Computed values

- HgZn4S3Te2 (space group Imm2): AM05 volume 23.9 Å³/atom